Computed values

[MGGAC] Al3AsSb2 (space group P63mc), (10-10) surface, 11.0 Å film: conduction band minimum below the vacuum level = 3.90 eV
[DFT-r2SCAN] Ti6Co7Al16 (space group Fm-3m), Mo substituting for Ti, 1 in 6: N(E) within ~0.4 eV of EF = 0.589 states/eV per atom
[rVV10] BiInTe3 (space group Cm): V/N = 34.4 Å³ per atom
[PET-OMat-S (machine-learned potential)] La2YNi (space group Pnma), La_{i}⁰, 32-atom cell, from the pure elements: formation energy E_f = 1.90 eV
[DFT-HSE06] Ti3Pt4Si4 (space group C2/m), neutral Pt vacancy, 33-atom cell, from the pure elements (remark: doubtful: it includes the strain energy of another functional's geometry): formation energy E_f = 2.62 eV
[MS1] Li4Al2Ga2Te5Se3 (space group P1) (remark: doubtful: it includes the strain energy of another functional's geometry): alloy formation enthalpy from the Pc parent compounds Li2AlGaTe4 and Li2AlGaSe4 = 8.222 meV atom⁻¹
[DFT-r2SCAN] CrFe3Sb4 (space group P-3m1), In_{Sb} (next to 3 Cr and 3 Fe), 1 in 16 (remark: doubtful): unit-cell parameter a = 4.098 Å, c lattice constant = 10.68 Å, average distance from the dopant site to its 6 nearest neighbors = 2.797 Å, relative change in volume per atom = -1.298 %
[HISS] La4As2TeS (space group Imma), (110) surface, 15.3 Å film: N(E) within ~0.2 eV of EF = 0.380 states/eV per atom
[r2SCAN+rVV10] SnGeS3 (space group P21/c): mh* (harmonic average over directions) = 0.690 m₀
[DFT (LDA)] HfRh6SiP3 (space group P-6), C_{P}, 16.7% C: N(E) within ~0.4 eV of EF = 0.460 states/eV per atom
[DFT-HSE06] Ge2Sb4STe7 (space group Pm), neutral Ge-on-Te antisite (site 6 of 7), 28-atom cell, from the pure elements (remark: doubtful: it includes the strain energy of another functional's geometry): formation energy E_f = 1.44 eV
[DFT-PBEsol] SnGe (space group P3m1), neutral Ge vacancy (site 1 of 6), 36-atom cell: N(E) within ~0.4 eV of EF = 0.270 states/eV per atom
[DFT-HSE06] MgMoO4 (space group Cmcm), v_{Mo}⁰, 36-atom cell, from the pure elements: formation energy E_f = 11.73 eV
[DFT-PBEsol] α-MnMoO4 (remark: not the ground state): largest local spin magnetic moment μ_spin = 4.080 μB
[DFT-PBEsol] HgP2 (space group P43212): bulk modulus = 67 GPa
[PET-OMAD-S (machine-learned potential)] Ca3GeN3 (space group R-3): elastic modulus C44 = 103.0 GPa, polycrystalline Poisson's ratio ν (Hill average) = 0.176, longitudinal sound speed in the polycrystalline material = 7.388 km s⁻¹, transverse elastic wave velocity in the polycrystal = 4.633 km s⁻¹, θD^el = 605.8 K